A C atom (bonded to 3 H and N) of intact adsorbed MeNH2 on H-covered Ru(0001) (θ = 1 ML, fcc sites) (surface coverage 0.99 nm⁻²) was studied in PBEsol ΔSCF on r2SCAN+rVV10 geometries (remark: not checked against measurements), where its core-level C 1s binding-energy shift (relative to C bonded to 3 H and N in gaseous MeNH2, after adding the adsorbate-free surface's work function) equals -0.73 eV.